First-principles data

* La2CCl2 in P-3m1: HISS theoretical band gap 1.40 eV
* In2RhPd in Fm-3m, no. 225, same cell size and shape as PdNiIn2: HISS+SOC theoretical band gap 0.00 eV
* Cs2O8IBr in I-4m2, no. 119: DD-RSH-CAM theoretical band gap 8.15 eV
* TiZnGa in P-6m2: PBEsol theoretical band gap 0.00 eV
* AlCoCuTi in F-43m, no. 216: PBEsol+DMFT theoretical band gap 0.00 eV
* SnCuLa3Se7 in P63, no. 173: RS-DDH theoretical band gap 2.19 eV
* Ge9C in R3m, no. 160: r²SCAN+rVV10+SOC theoretical band gap 0.00 eV
* Zn3MgCd2O6 in P1, no. 1: HSEsol theoretical band gap 1.95 eV
* SiGe3O8 in P1: r²SCAN+D3(BJ)-ATM theoretical band gap 4.71 eV
* VAg2BaS4 in I222, no. 23: WC theoretical band gap 0.00 eV
* yttrium dialuminide (YAl2) in P6/mmm, no. 191, +2% (0001) biaxial strain, out-of-plane dimension fixed: LDA theoretical band gap 0.00 eV; vs experiment: unstrained YAl2 (Fd-3m): band gap = 0 eV (a metal, no gap)
* ordered Mg0.5Zn0.5O in P3m1, no. 156, uniaxial strain ∥ [0001]: +3%: M06-2X theoretical band gap 6.72 eV; vs experiment: Mg0.5Zn0.5O (alloy): band gap = 4.5 eV (film)
* Al3P2Sb in Imm2, no. 44: r2SCAN theoretical band gap 0.98 eV
* InPd2Zn in P4/mmm, no. 123: PBEsol theoretical band gap 0.00 eV
* ZrSe2Br2 in C2/m, no. 12, under biaxial strain of -2.4% in the (001) plane: r²SCAN+D3(BJ) theoretical band gap 1.41 eV
* TiIn2MgO6 in R3, no. 146: HSE06 theoretical band gap 4.40 eV
* AuBa2 in R-3m, no. 166: HSEsol theoretical band gap 0.00 eV
* Al4P2AsSb in Pmm2, no. 25: optB88-vdW theoretical band gap 0.67 eV
* Zr2NbC in P-6m2: HISS theoretical band gap 0.00 eV
* K3BAs2 in C2/c, no. 15: BEEF-vdW theoretical band gap 1.23 eV
* HfTlS2Cl in P21/m, no. 11, uniaxial strain ∥ [010]: +1.5%: HSE06 theoretical band gap 2.23 eV
* AlInBeSe4 in I-4, no. 82: RS-DDH theoretical band gap 2.77 eV
* AgScMg2 in P4/mmm, no. 123: SCAN theoretical band gap 0.00 eV
* CrRbS2 in R3m, no. 160, under biaxial strain of -1% in the (10-10) plane: LDA theoretical band gap 0.64 eV